Calculated properties

Q: What does PBEsol+SOC give for AlDyO3 (R-3c)?
A: The net magnetic moment is 0.98 μB per atom.